Computed values

compound, case, theory, remark, change in the ferromagnetic slab's spin moment on coating [μB per molecule]
pristine (111) facet of Ni, "ordered monolayer of the thiol C18H38S (R-SH → RS* + ½ H2, R = octadecyl), 5.5 molecules per nm², 2 per cell", r2SCAN+rVV10 on rev-vdW-DF2 geometries, not checked against measurements; uncertain by about 0.2 μB, -0.4